Simulation summary

compound  method  Co-H distance in the transition state (breaking bond) [Å]  magnitude of the transition state's imaginary frequency (rigid slab) [cm-1]  net Bader charge on the adsorbate in the transition state [e]  zero-point correction to the forward barrier [eV]
the reaction CoH(PF3)* → Co(PF3)* + H* on Co/Si-terminated CoSi2(110)  rev-vdW-DF2  2.08  382  -0.48  -0.03